DFT results

Ta₂Rh₉Cu (P4/mmm, #123) by DFT (r2SCAN) → Ta 5d projected DOS at the Fermi level (states/eV per Ta atom) 0.44, Rh 4d projected DOS at the Fermi level (states/eV per Rh atom) 0.85, Cu 3d projected DOS at the Fermi level (states/eV per Cu atom) 0.43
KZnSnTe₃ (P2₁/m, #11) by r2SCAN+rVV10 → Zn 3d projected DOS at the Fermi level (states/eV per Zn atom) 0.003, Sn 5s projected DOS at the Fermi level (states/eV per Sn atom) 0.43, Sn 5p projected DOS at the Fermi level (states/eV per Sn atom) 0.051, Te 5s projected DOS at the Fermi level (states/eV per Te atom) 0.005, Te 5p projected DOS at the Fermi level (states/eV per Te atom) 0.39
Ru₂NbSi (P4/mmm, #123) by DFT (r2SCAN) → Ru 4d projected DOS at the Fermi level (states/eV per Ru atom) 0.53, Nb 4d projected DOS at the Fermi level (states/eV per Nb atom) 1.23, Si 3p projected DOS at the Fermi level (states/eV per Si atom) 0.095
Sn₅Se₆ (C2/m, #12) by r2SCAN+rVV10 → Sn 5s projected DOS at the Fermi level (states/eV per Sn atom) 0.20, Sn 5p projected DOS at the Fermi level (states/eV per Sn atom) 0.10, Se 4p projected DOS at the Fermi level (states/eV per Se atom) 0.32
Rh₃IrZn₄ (P4/mmm, #123) by DFT (r2SCAN) → Rh 4d projected DOS at the Fermi level (states/eV per Rh atom) 0.76, Ir 5d projected DOS at the Fermi level (states/eV per Ir atom) 1.15, Zn 3d projected DOS at the Fermi level (states/eV per Zn atom) 0.029
Ca₂LaIr (Cmcm, #63) by r2SCAN+rVV10 → Ca 3d projected DOS at the Fermi level (states/eV per Ca atom) 0.28, La 5d projected DOS at the Fermi level (states/eV per La atom) 0.70, La 4f projected DOS at the Fermi level (states/eV per La atom) 0.033, Ir 5d projected DOS at the Fermi level (states/eV per Ir atom) 0.13
Ta₃Mo₂Pt (P4/mmm, #123) by DFT (r2SCAN) → Ta 5d projected DOS at the Fermi level (states/eV per Ta atom) 0.54, Mo 4d projected DOS at the Fermi level (states/eV per Mo atom) 0.41, Pt 5d projected DOS at the Fermi level (states/eV per Pt atom) 0.36
Ca₅Ag₄Al (P4/mmm, #123) by DFT (r2SCAN) → Ca 3d projected DOS at the Fermi level (states/eV per Ca atom) 0.63, Ag 4d projected DOS at the Fermi level (states/eV per Ag atom) 0.028, Al 3p projected DOS at the Fermi level (states/eV per Al atom) 0.62
SrZrNi₁₀ (Pmmm, #47) by DFT (r2SCAN) → Sr 4d projected DOS at the Fermi level (states/eV per Sr atom) 0.22, Zr 4d projected DOS at the Fermi level (states/eV per Zr atom) 0.48, Ni 3d projected DOS at the Fermi level (states/eV per Ni atom) 0.72
YPtAu (Cmcm) by DFT (r2SCAN) → Y 4d projected DOS at the Fermi level (states/eV per Y atom) 0.67, Pt 5d projected DOS at the Fermi level (states/eV per Pt atom) 0.20, Au 5d projected DOS at the Fermi level (states/eV per Au atom) 0.043
La2Rh5ZnB2 (P4/mbm) by DFT (r2SCAN) → La 5d projected DOS at the Fermi level (states/eV per La atom) 0.20, La 4f projected DOS at the Fermi level (states/eV per La atom) 0.030, Rh 4d projected DOS at the Fermi level (states/eV per Rh atom) 0.33, Zn 3d projected DOS at the Fermi level (states/eV per Zn atom) 0.006, B 2p projected DOS at the Fermi level (states/eV per B atom) 0.22
MgV₆O₁₅ (Cm, #8) by r2SCAN+U → V 3d projected DOS at the Fermi level (states/eV per V atom) 0.13, O 2p projected DOS at the Fermi level (states/eV per O atom) 0.016